First-principles data

1. bare Cu2O (111) substrate, surface Cu atom (bonded to 2 O, and to Cl of the adsorbate; level with the adsorbate-free surface's top heavy atom) beside reacted Si2Cl6 (split into Cl4Si2 (on Cu and O) and 2 × Cl (on Cu)), coverage 0.81 per nm²: r²SCAN ΔSCF on r²SCAN+rVV10 geometries (remark: its lab check passed, but had no case like this; another termination may be more stable; the surface is metastable, as it has a lower form; other products may be lower; less sure for a transition metal in a compound) initial-state part of BE(Cu 2p3/2) − BE(substrate Cu 2p3/2) -0.01 eV